Computed values

Pb2TiSnO6 (P4mm, no. 99)
functional: MACE-MPA-0 (machine-learned potential)
formation energy per atom: -2.00 eV atom⁻¹

BaPbZr2O6 (Amm2, no. 38), pressure: 3 GPa
functional: HSE06@PBE
calculated band gap: 5.25 eV